tantalum pentoxide/SiGe3 interface
functional: dielectric-dependent PBE0
remark: a learned potential made the glass; this method failed its lab check
calculated energy gap of the insulator: 5.679 eV

indium phosphide/Hg0.4375Zn0.5Mg0.0625Se heterojunction on InP(110)
functional: HSE06 + spin-orbit coupling
valence-band edge of the first layer above that of the second layer: 0.147 eV
calculated Eg(first layer): 1.384 eV
calculated Eg(second layer): 1.046 eV

indium antimonide (110) [F-43m] covered by HgCdTe2 (100) [P-4m2] [zincblende (110)], fit 2
functional: r2SCAN+rVV10 with HSE06 band edges
remark: not checked against measurements
valence-band edge of the film above that of the substrate: -0.45 eV
conduction-band edge of the film above that of the substrate: -0.11 eV

potassium niobate/lead metastannate heterojunction on KNbO3(001)
functional: a dielectric-dependent hybrid + spin-orbit coupling
remark: this method failed a lab check: barrier for electrons
conduction-band edge of the second layer above that of the first layer: 0.670 eV

silicon (001) covered by europium disilicide, with Te segregated at the interface
functional: r2SCAN with HSE06 band edges
remark: this method failed its lab check
φBn: 0.44 eV
φBp: 0.68 eV

Ru2Si on InAlAs2(110)
functional: r2SCAN with HSE06 band edges
remark: this method failed a lab check: a barrier's change between two contacts on one III–V crystal; this method failed a lab check: a barrier's change between two nitrides or other such compounds on Si or Ge
φBn: 0.31 eV
φBp: 1.05 eV

SnSe2 on Mo0.25W0.75Te2
functional: r2SCAN+rVV10
remark: unreliable, as it has next to no gap
areal binding energy: 15.40 meV Å⁻²
d_int: 3.684 Å
interface dipole barrier: 0.388 eV

GaW/zirconia
functional: r2SCAN with HSE06 band edges
remark: a learned potential made the glass; doubtful
φBp: 3.886 eV